First-principles data

* Sc₂SrO₄ (space group No. 227): DFT-PBEsol calculated widest gap near the Fermi level 3.525 eV, calculated gap between filled and empty levels 3.525 eV